{"compound": "Al₂Ni₂CoTi", "space_group": "No. 156", "system": "(112̄0) surface, 4.1 Å thick film", "method": "DFT (PBE)", "work function [eV]": 4.62}
{"compound": "Ba₂KAsBr₂", "space_group": "No. 38", "system": "substitutional Ca impurity at the Ba site, sublattice concentration 1/8", "method": "HSE06+D3(BJ)-ATM", "theoretical widest gap near the Fermi level [eV]": 1.642, "theoretical gap between filled and empty levels [eV]": 1.642}
{"compound": "Si₂CGe", "space_group": "No. 115", "system": "(100) surface, 12.2 Å thick film", "method": "SCAN", "density of states within about 0.2 eV of the Fermi level [states/eV per atom]": 0.125}
{"compound": "L11 NiCu", "space_group": "R-3m", "method": "DFT (PBE)", "mean Fermi velocity [10⁵ m/s]": 3.551, "largest spin moment on one atom [μB]": 0.144}
{"compound": "MoZrN₂", "space_group": "No. 187", "system": "neutral Mo antisite on the Zr site, relative to the pure elements, supercell of 32 atoms", "method": "DFT (PBEsol)", "formation energy [eV]": 3.00}
{"compound": "AuCl", "space_group": "No. 141", "method": "PET-MAD-S 1.6+D3(BJ) (machine-learned potential)", "formation energy [eV/atom]": -0.30, "expt.": "formation enthalpy -35 kJ/mol (298 K)"}
{"compound": "Ga3Al2As5", "space_group": "Cm", "method": "HSEsol", "theoretical widest gap near the Fermi level [eV]": 1.308, "theoretical gap between filled and empty levels [eV]": 1.308, "expt.": "Al0.40Ga0.60As (alloy, F-43m): band gap 1.92 eV (film, 296 K, band-edge photoluminescence peak energy, composition by AES)"}
{"compound": "gamma-Si3N4", "space_group": "Fd-3m", "system": "neutral N interstitial, 28-atom cell, Si-rich", "method": "PET-OMat-S (machine-learned potential)", "formation energy [eV]": 7.94}
{"compound": "GaIn₂As₂Sb", "space_group": "No. 44", "method": "DFT (PBEsol)", "formation energy [eV/atom]": -0.18}
{"compound": "Ru₃CoSi₈", "space_group": "No. 221", "method": "MACE-MPA-0 (machine-learned potential)", "remark": "doubtful: the cell and its end members may not have kept one structure", "energy of mixing from CoSi2 and RuSi2 in the Fm-3m structure [meV/atom]": -3.075}
{"compound": "Sc", "space_group": "Fm-3m", "method": "r²SCAN+SOC", "density of states within about 0.4 eV of the Fermi level [states/eV per atom]": 1.791}
{"compound": "ordered InSe₀.₅S₀.₅", "space_group": "No. 164", "system": "sheet, 2-layer", "method": "PBE+D3(BJ)", "cleavage energy [J/m2]": 0.29}
{"compound": "Ta₂HfC₃", "space_group": "No. 71", "system": "substitutional B impurity at the C site (site 1 of 2), in-plane biaxial strain of -1.5%, (001) orientation (pseudocubic {110}), 1-in-15 substitution", "method": "DFT-LDA", "density of states within about 0.4 eV of the Fermi level [states/eV per atom]": 0.267}
{"compound": "zinc-blende AlP", "space_group": "No. 216", "system": "(110) surface, 7.7 Å thick film", "method": "r²SCAN0", "ionization energy [eV]": 6.85}
{"compound": "GeSi₂N₄", "space_group": "No. 11", "system": "(010) surface, 6.0 Å thick film", "method": "PET-OMAD-S (machine-learned potential)", "surface energy [J/m2]": 2.47}
{"compound": "wurtzite LiBr", "space_group": "P63mc", "system": "Cu substituting for Li, 1 in 18", "method": "r2SCAN meta-GGA", "lattice constant a [Å]": 4.136, "lattice constant c [Å]": 6.664, "mean distance from the doped site to its 4 nearest neighbours [Å]": 2.467, "change in volume per atom [%]": -0.520}
{"compound": "Sn2GeSiO8", "space_group": "Cmm2", "system": "neutral O vacancy (site 4 of 4), 24-atom cell", "method": "SCAN", "theoretical widest gap near the Fermi level [eV]": 1.720, "theoretical gap between filled and empty levels [eV]": 1.720}
{"compound": "In₆P₃SbAs₂", "space_group": "No. 157", "system": "(101̄0) surface, 6.4 Å thick film", "method": "r²SCAN+rVV10", "electron affinity [eV]": 4.25}
{"compound": "Bi₂Se₂Te", "system": "sheet", "method": "HSE06 hybrid DFT", "theoretical widest gap near the Fermi level [eV]": 1.581, "theoretical gap between filled and empty levels [eV]": 1.581}
{"compound": "Sc3InN4", "space_group": "P4/mmm", "system": "Zn substituting for In, 1 in 4", "method": "DFT (PBE)", "lattice constant a [Å]": 3.197, "lattice constant c [Å]": 9.190, "mean distance from the doped site to its 6 nearest neighbours [Å]": 2.284, "change in volume per atom [%]": -1.297}
{"compound": "Cd₅S₃SeTe", "space_group": "No. 8", "system": "neutral Se antisite on the S site (site 2 of 3), relative to the pure elements, supercell of 30 atoms", "method": "SevenNet-l3i5 (machine-learned potential)", "formation energy [eV]": -0.01}
{"compound": "Sn₂CuAuNi₄", "space_group": "No. 166", "system": "neutral Ni antisite on the Sn site, relative to the pure elements, supercell of 32 atoms", "method": "r²SCAN+rVV10", "formation energy [eV]": 1.36}
{"compound": "ordered K₀.₅Na₀.₅F", "space_group": "No. 166", "system": "(112̄0) surface, 8.7 Å thick film", "method": "HSE06@PBE", "theoretical band gap [eV]": 6.76}
{"compound": "NiCoB2", "space_group": "P21/m", "system": "(001) surface, 10.7 Å film", "method": "DFT (PBEsol)", "surface energy [J/m2]": 2.59}
{"compound": "CaLi₂SiO₄", "space_group": "No. 121", "system": "(100) surface, 10.0 Å thick film", "method": "BLYP+D3(BJ)", "electron affinity [eV]": 2.61}
{"compound": "La3PTe2", "space_group": "I4/mmm", "system": "(110) surface, 6.3 Å film", "method": "DFT (PBEsol)", "density of states at the Fermi level [states/eV per atom]": 0.655}
{"compound": "ordered Hf₀.₅Ti₀.₅O₂", "space_group": "No. 7", "system": "(010) surface, 14.7 Å thick film", "method": "DFT-LDA", "mean distance to the nearest neighbour [Å]": 1.905, "distance between the film's outermost nuclei [Å]": 14.18, "shortest distance between two atoms [Å]": 1.801}
{"compound": "PtPdTe2Se2", "space_group": "Pm", "system": "sheet, 1 layer", "method": "optB88-vdW", "cleavage energy [J/m2]": 0.60}
{"compound": "B₄NP₃", "space_group": "No. 25", "system": "neutral Li in an interstitial position, relative to the pure elements, supercell of 32 atoms", "method": "DFT (PBE)", "formation energy [eV]": 2.24}
{"compound": "In₅CuSe₈", "space_group": "No. 216", "method": "DFT (PBEsol)", "remark": "doubtful: the average over energy may be far from the value at the Fermi level itself, and can even change the other way", "density of states within about 0.4 eV of the Fermi level [states/eV per atom]": 0.270}
{"compound": "Sc6CdIn", "space_group": "P-6m2", "method": "optB88-vdW", "remark": "doubtful: the average over energy may be far from the value at the Fermi level itself, and can even change the other way", "density of states within about 0.4 eV of the Fermi level [states/eV per atom]": 1.369}
{"compound": "InAlS3", "space_group": "R3c", "method": "DFT-LDA", "hole mass (harmonic mean over directions) [m_e]": 0.659}